First-principles data

crystal	system	method	remark	result
rutile-structured TiO₂ with 1 calcium substituted for titanium and 1 missing oxygen atom per 16 formula units	lowest arrangement found, stress-free, space group Fmm2, the ideal rutile cell's axes a ≤ b	DFT (PBEsol)	not checked against measurements; the rutile cell can't hold a distortion that may lower it; undoped rutile TiO2 comes out much too soft; includes local shifts around the defects	average polar displacement of Ti along a 0.050 angstrom; average polar displacement of Ti along b 0.050 angstrom; average Ti polar off-centering along c 0.000 angstrom
rutile TiO2 with 1 Al for Ti and 1 F for O in 8 formula units	lowest arrangement found, (110) film clamped to the lattice of RuO2, space group Cm, the ideal rutile cell's axes a ≤ b	DFT (PBEsol)	not checked against measurements; undoped rutile TiO2 comes out much too soft; includes local shifts around the defects	average polar displacement of Ti along a 0.013 angstrom; average polar displacement of Ti along b 0.013 angstrom; average Ti polar off-centering along c 0.153 angstrom
perovskite-phase SrTiO₃ with 2 indium substituted for titanium and 1 oxygen vacancy for every 8 formula units	zero-stress geometry in P1, lowest-energy atomic arrangement found, axes chosen so that a_pc ≤ b_pc ≤ c_pc	DFT-LDA	not checked against measurements; omits the quantum motion that keeps real SrTiO3 non-polar; includes local shifts around the defects	average polar displacement of Ti along a 0.021 angstrom; average polar displacement of Ti along b 0.038 angstrom; average Ti polar off-centering along c 0.065 angstrom
perovskite SrTiO₃:Zr (1 Zr_Ti per 4 f.u.)	epitaxial (001) film, +2% in-plane biaxial strain, P1 symmetry, axes a_pc ≤ b_pc	DFT (PBEsol)	not checked against measurements; for one orientation of the dopants; omits the quantum motion that keeps real SrTiO3 non-polar; includes local shifts around the defects	average polar displacement of Ti along a 0.123 angstrom; average polar displacement of Ti along b 0.125 angstrom; average Ti polar off-centering along c 0.053 angstrom
perovskite SrTiO3 with 1 Al for Ti and 1 F for O in 8 formula units	lowest arrangement found, stress-free, space group P1, pseudocubic axes a ≤ b ≤ c	DFT (PBEsol)	not checked against measurements; its symmetry isn't settled; omits the quantum motion that keeps real SrTiO3 non-polar; includes local shifts around the defects	average polar displacement of Ti along a 0.007 angstrom; average polar displacement of Ti along b 0.008 angstrom; average Ti polar off-centering along c 0.087 angstrom
Hf-doped rutile TiO₂ (1 Hf replacing Ti in 8 formula units)	monoclinic Cm structure, (110) film constrained to the RuO₂ lattice, directions refer to the ideal rutile cell, taking a ≤ b	r2SCAN+rVV10	not checked against measurements; functionals disagree on how polar it is; for one orientation of the dopants; its symmetry isn't settled; undoped rutile TiO2 comes out much too soft; includes local shifts around the defects	average polar displacement of Ti along a 0.012 angstrom; average polar displacement of Ti along b 0.012 angstrom; average Ti polar off-centering along c 0.037 angstrom
Al-substituted perovskite SrTiO₃ (1 Al_Ti + 1 H_i per 4 f.u.)	zero-stress geometry in P1, lowest-energy atomic arrangement found, axes chosen so that a_pc ≤ b_pc ≤ c_pc	DFT-LDA	not checked against measurements; omits the quantum motion that keeps real SrTiO3 non-polar; includes local shifts around the defects	average polar displacement of Ti along a 0.055 angstrom; average polar displacement of Ti along b 0.005 angstrom; average Ti polar off-centering along c 0.101 angstrom
Sc-doped rutile TiO₂ with 1 Sc replacing Ti and 1 interstitial H per 8 formula units	energetically most favorable arrangement found, stress-free (P1), referred to the ideal rutile cell with a ≤ b	DFT-LDA	not checked against measurements; undoped rutile TiO2 comes out much too soft; includes local shifts around the defects	average polar displacement of Ti along a 0.041 angstrom; average polar displacement of Ti along b 0.007 angstrom; average Ti polar off-centering along c 0.000 angstrom; ionic polarisation (point-charge model, formal valences) 7.0 μC/cm2
a (001) superlattice of anatase TiO2 and ZrO2	1 and 1 cation planes in turn, stress-free, space group C2, the ideal anatase cell's axes a ≤ b	r2SCAN+rVV10	not checked against measurements	average polar displacement of Ti along a 0.112 angstrom; average polar displacement of Ti along b 0.112 angstrom; average Ti polar off-centering along c 0.000 angstrom
rutile-structured TiO₂ with 2 aluminum substituted for titanium and 1 missing oxygen atom per 8 formula units	(110) film with 50% of its lattice mismatch to IrO₂ taken up as strain, most stable arrangement identified, monoclinic Cm, axes as in ideal rutile, taking a ≤ b	DFT-LDA	not checked against measurements; undoped rutile TiO2 comes out much too soft; includes local shifts around the defects	average polar displacement of Ti along a 0.032 angstrom; average polar displacement of Ti along b 0.032 angstrom; average Ti polar off-centering along c 0.078 angstrom; ionic polarisation (point-charge model, formal valences) 14.3 μC/cm2
rutile-structured TiO₂ with Al-for-Ti and F-for-O substitutions (1 and 1, respectively, per 8-f.u. supercell)	film orientation: (101), in-plane lattice: clamped to SnO₂, space group: P1, configuration: lowest in energy found, axes: ideal rutile cell	r2SCAN+rVV10	not checked against measurements; for one orientation of the dopants; undoped rutile TiO2 comes out much too soft; includes local shifts around the defects	average polar displacement of Ti along a 0.099 angstrom; average polar displacement of Ti along b 0.012 angstrom; average Ti polar off-centering along c 0.095 angstrom
rutile cell of 8 TiO₂ formula units in which 1 Al and 1 Ta occupy Ti sites	lowest-energy configuration found, (001) film under +2% biaxial strain, space group Cm, ideal rutile axes with a ≤ b	r2SCAN+rVV10	not checked against measurements; undoped rutile TiO2 comes out much too soft; includes local shifts around the defects	average polar displacement of Ti along a 0.027 angstrom; average polar displacement of Ti along b 0.027 angstrom; average Ti polar off-centering along c 0.030 angstrom
perovskite SrTiO3 with 1 La for Sr and 1 Al for Ti in 4 formula units	lowest arrangement found, (001) film clamped to the lattice of SrRuO3, space group P1, pseudocubic axes a ≤ b	DFT (PBEsol)	not checked against measurements; for one orientation of the dopants; omits the quantum motion that keeps real SrTiO3 non-polar; includes local shifts around the defects	average polar displacement of Ti along a 0.042 angstrom; average polar displacement of Ti along b 0.001 angstrom; average Ti polar off-centering along c 0.006 angstrom
anatase TiO2 with 1 Zr for Ti in 8 formula units	(101) film at -2% biaxial strain, space group Cm, the ideal anatase cell's axes	r2SCAN+rVV10	not checked against measurements; includes local shifts around the defects	average polar displacement of Ti along a 0.022 angstrom; average polar displacement of Ti along b 0.000 angstrom; average Ti polar off-centering along c 0.002 angstrom
a (001) superlattice of perovskite SrTiO3 and CaHfO3	1 and 1 cation planes in turn, stress-free, space group Pc, pseudocubic axes a ≤ b	DFT (PBEsol)	not checked against measurements; omits the quantum motion that keeps real SrTiO3 non-polar	average polar displacement of Ti along a 0.115 angstrom; average polar displacement of Ti along b 0.115 angstrom; average Ti polar off-centering along c 0.078 angstrom
Y/Ta-substituted CaTiO₃ in the perovskite structure (1 Ti-site Y and 1 Ti-site Ta per 8 f.u.)	zero-stress geometry in P1, lowest-energy atomic arrangement found, axes chosen so that a_pc ≤ b_pc ≤ c_pc	DFT (PBEsol)	not checked against measurements; includes local shifts around the defects	average polar displacement of Ti along a 0.003 angstrom; average polar displacement of Ti along b 0.045 angstrom; average Ti polar off-centering along c 0.012 angstrom
rutile-structured TiO₂ with 2 yttrium substituted for titanium and 1 missing oxygen atom per 8 formula units	film orientation: (001), biaxial strain: 0%, configuration: lowest-energy found, space group: Imm2, axes: ideal rutile (a ≤ b)	DFT-LDA	not checked against measurements; undoped rutile TiO2 comes out much too soft; includes local shifts around the defects	average polar displacement of Ti along a 0.076 angstrom; average polar displacement of Ti along b 0.076 angstrom; average Ti polar off-centering along c 0.000 angstrom; ionic polarisation (point-charge model, formal valences) 9.7 μC/cm2
perovskite SrTiO₃:Zr (1 Zr_Ti per 4 f.u.)	pseudomorphic (001) film on LaNiO₃, P4 phase, pseudocubic frame with a ≤ b	DFT (PBEsol)	not checked against measurements; for one orientation of the dopants; omits the quantum motion that keeps real SrTiO3 non-polar; includes local shifts around the defects	average polar displacement of Ti along a 0.000 angstrom; average polar displacement of Ti along b 0.000 angstrom; average Ti polar off-centering along c 0.143 angstrom
N/F-substituted CaTiO₃ in the perovskite structure (1 O-site N and 1 O-site F per 8 f.u.)	zero-stress geometry in P1, lowest-energy atomic arrangement found, axes chosen so that a_pc ≤ b_pc ≤ c_pc	DFT-LDA	not checked against measurements; functionals disagree on how polar it is; includes local shifts around the defects	average polar displacement of Ti along a 0.016 angstrom; average polar displacement of Ti along b 0.014 angstrom; average Ti polar off-centering along c 0.001 angstrom; ionic polarisation (point-charge model, formal valences) 0.8 μC/cm2
rutile-structured TiO₂ with 1 magnesium substituted for titanium and 1 missing oxygen atom per 8 formula units	lowest-energy configuration in the search, zero-stress geometry, symmetry Cm, a ≤ b along the parent rutile axes	r2SCAN+rVV10	not checked against measurements; undoped rutile TiO2 comes out much too soft; includes local shifts around the defects	average polar displacement of Ti along a 0.000 angstrom; average polar displacement of Ti along b 0.000 angstrom; average Ti polar off-centering along c 0.090 angstrom; ionic polarisation (point-charge model, formal valences) 14.5 μC/cm2
rutile cell of 8 TiO₂ formula units in which 1 B and 1 Ta occupy Ti sites	energetically most favorable arrangement found, stress-free (P1), referred to the ideal rutile cell with a ≤ b	DFT (PBEsol)	not checked against measurements; undoped rutile TiO2 comes out much too soft; includes local shifts around the defects	average polar displacement of Ti along a 0.004 angstrom; average polar displacement of Ti along b 0.006 angstrom; average Ti polar off-centering along c 0.054 angstrom
Ruddlesden-Popper phase Sr₅Ti₄O₁₃	(001) film at +1% biaxial strain, space group Cmc21, the ideal Ruddlesden-Popper cell's axes a ≤ b	DFT (PBEsol)	not checked against measurements; functionals disagree on how polar it is; its symmetry isn't settled	average polar displacement of Ti along a 0.060 angstrom; average polar displacement of Ti along b 0.060 angstrom; average Ti polar off-centering along c 0.000 angstrom
rutile cell of 8 TiO₂ formula units in which 2 In and 1 W occupy Ti sites	stress-free Imm2 phase, lowest-energy configuration sampled, parent rutile axes ordered a ≤ b	DFT (PBEsol)	not checked against measurements; undoped rutile TiO2 comes out much too soft; includes local shifts around the defects	average polar displacement of Ti along a 0.044 angstrom; average polar displacement of Ti along b 0.044 angstrom; average Ti polar off-centering along c 0.000 angstrom
rutile-structured TiO₂ with 2 aluminum substituted for titanium and 1 missing oxygen atom per 16 formula units	most stable configuration found, (101)-oriented film, +1% in-plane biaxial strain, P1 symmetry, axes of the ideal rutile cell	r2SCAN+rVV10	not checked against measurements; the rutile cell can't hold a distortion that may lower it; for one orientation of the dopants; undoped rutile TiO2 comes out much too soft; includes local shifts around the defects	average polar displacement of Ti along a 0.029 angstrom; average polar displacement of Ti along b 0.031 angstrom; average Ti polar off-centering along c 0.022 angstrom